First-principles data

Compound	Symmetry	Functional	Result
Ba2CdP2	Cmc21, orthorhombic	hybrid DFT (HSE06)	magnetic moment 0.0 μB/atom
RbKGeF6	P63mc, hexagonal	HSEsol	cell volume per atom 15 Å³ per atom